First-principles data

CHC(CH)OH adsorbed on the Ni (111) facet | RPBE//rev-vdW-DF2 (remark: the same calculation in rev-vdW-DF2 missed its lab check) | ΔE_f (vs. CH4(g), H2O(g), H2(g)): 4.85 eV
Ni(tmeda) adsorbed on Ni-terminated δ-Ni2Si(100) (axes b < a < c), tmeda: tetramethylethylenediamine | r²SCAN+rVV10//rev-vdW-DF2 (remark: the same calculation in rev-vdW-DF2 missed its lab check) | ΔE_form (ref. Ni(s), CH4(g), NH3(g), H2(g)): 3.77 eV
gas-phase reaction InH2(NHtBu) → InH2(NH2) + Me2C=CH2 | r²SCAN-D4//PBE0-D3(BJ) (remark: not checked against measurements) | ΔH_298K for the reaction: 61.6 kJ mol⁻¹
(0001) face of ruthenium with 25% of its hcp hollows filled by oxygen in a 2×2 superstructure, adsorbed atomic F, adsorbate coverage of 0.99 per nm² | r²SCAN on r²SCAN+rVV10 geometries | Φ_(surface+adsorbate): 5.61 eV
gaseous Hf(EtCp)(NMe2)3⁺, doublet, cation of: tris(dimethylamido)(ethylcyclopentadienyl)hafnium | ωB97X-D3(BJ) | narrowest N–Hf–N angle: 101 ° | widest angle at hafnium between two Hf–N bonds: 111 °
BaZn2Sn2 intermetallic (P4/nmm), r2SCAN-relaxed structure | r²SCAN + Boltzmann transport with a constant mean free path (remark: this method missed its lab check; may not be converged; so anisotropic that a polycrystal's value can lie far from the mean) | n_H(295 K) from the magnitude of the mean Hall coefficient: 0.900 ×10²² cm⁻³ | μ_Hall/ℓ (T = 295 K, MFP ℓ in nm): 2.91 cm²/Vs
quartz (silica) (P3221), H interstitial (H(i)), at the energy minimum of the migration path | r2SCAN meta-GGA (remark: a rival form or path lies close; not checked against measurements) | defect relaxation volume in charge state -1 at E_F = E_VBM: 16.4 Å³ | relaxation volume in charge state -1 with the Fermi level at the conduction band minimum: 1.5 Å³
vanadium (V) (Im-3m), N–vacancy complex, equilibrium vacancies, 1 bar NH3 + 1 bar H2, compound formation excluded | PBEsol on rescaled r²SCAN geometries (remark: not checked against measurements; run without spin, though r2SCAN would give the crystal moments; a site further from the vacancy may bind it more) | log10 of the nitrogen solubility (atoms per host atom) at 100 °C: -2.5
gaseous InMe2(SiCl3) | PBE0-D3(BJ) | In-C bond length (central atom to ligand): 2.150 Å | In-Si bond length (central atom to ligand): 2.602 Å | IAO net atomic charge on the central indium atom: 0.78 e | Bader charge of the central In atom: 1.08 e
wet-etch step in which aqueous HF2⁻ breaks the Si-O bond of the SiGe oxide model SiF3-OGe(OH)3, 3 added explicit waters, c(etchant) = 1 mol/L, associative path instead of the lowest path located | ωB97M-V/C-PCM//B3LYP-D4 (remark: this method missed its lab check; rough, as a constrained structure stands in for a saddle) | maximum Gibbs energy rise from the reactants or any minimum to a later transition state at 25 °C: 27.7 kJ mol⁻¹
Cu2O(100) with 5.6 bridging OH/nm² (model of native copper oxide), bis(2,4-dimethylpentadienyl)ruthenium adsorbed, cell footprint 1.43 nm² | transition-state theory on optB88-vdW//r²SCAN+rVV10 (remark: not checked against measurements) | Arrhenius activation energy for molecular desorption (250 °C): 0.90 eV | log10(k_des/s⁻¹) for molecular desorption at 150 °C: 7.1 | log10(k_des/s⁻¹) for molecular desorption at 250 °C: 9.1 | log10(k_des/s⁻¹) for molecular desorption at 350 °C: 10.5 | log10(k_des/s⁻¹) for molecular desorption at 450 °C: 11.5
F-covered Pt(111) (0.9 F atoms per nm² on the terrace), etch step *PtF3 + *F → PtF4(g) (the Pt is an adatom, and takes F from the terrace), simulation cell with a 1.07 nm² cross-section parallel to the surface | RPBE//r²SCAN+rVV10 (remark: not checked against measurements; its electronic state is in doubt; the open-shell product is less sure) | overall barrier including desorption (largest rise from any state to a later one): 1.31 eV
amorphous InGaZnO4 of low density (5.53 g/cm³), O atom (bonded to 3 In and 1 Ga; 3.49 Å from the defect) at an O vacancy (charge 0; the missing O was bonded to 3 In and 1 Ga; nearest metals In at 1.5 Å, Ga at 1.8 Å, In at 2.6 Å, In at 2.7 Å and Ga at 3.2 Å) | LAK on r²SCAN geometries (remark: such values missed their lab check; a learned potential made the glass; includes a lasting rearrangement of the glass) | oxygen-17 quadrupolar coupling C_Q: -2.34 MHz
pristine Mo(110) compared with an amorphous Si3N4 surface carrying 4.3 NH2 and 4.3 NH groups per nm², initial uptake of dicarbonyl(methylcyclopentadienyl)(nitrosyl)molybdenum after the inhibitor (dimethylamino)trimethylsilane (100 Pa; a layer with a one-molecule gap in each cell wherever it stays), at 10 Pa precursor | transition-state theory on rev-vdW-DF2//r²SCAN+rVV10 (no better than guessing on published processes) (remark: this method missed its lab check on sticking probabilities; first steps on ideal surfaces, not a film's selectivity; one patch of a glass that a learned potential made; the slab has a lower form; this approach missed its lab check on selectivity; uptake on Mo(110) may be too high) | log10 of the ratio of the uptake rate on Mo(110) to that on Si3N4 at 150 °C: 12.9 | log10 of the ratio of the uptake rate on Mo(110) to that on Si3N4 at 250 °C: 11.5 | log10 of the ratio of the uptake rate on Mo(110) to that on Si3N4 at 350 °C: 10.5
isolated neutral Li–Se atom pair, pair potential normalized to the Coulomb repulsion of the bare nuclei, lowest electronic state obtained | scalar-relativistic r²SCAN (remark: not checked against measurements) | screening function at r = 0.8 Å: 0.0287 | screening function at r = 0.9 Å: 0.0210 | screening function at r = 1 Å: 0.0158 | screening function at r = 1.1 Å: 0.0117 | screening function at r = 1.2 Å: 0.00837 | screening function at r = 1.3 Å: 0.00560
mono-Cl-terminated Si(100)-(2×1) (one Cl bonded to each dimer atom), etch step (*Ge)(*Si)(*SiCl)SiCl → the surface without it + SiCl2(g) (SiCl2 leaving, with its neighbour's Cl; Ge in place of one of the site's Si neighbours), simulation cell with a 1.18 nm² cross-section parallel to the surface | r²SCAN+rVV10 (remark: this method missed its lab check on barriers; for the first to leave a perfect terrace) | activation energy E_a: 4.90 eV | energy barrier of the back reaction from the adsorbed products: 0.08 eV | overall barrier including desorption (largest rise from any state to a later one): 5.42 eV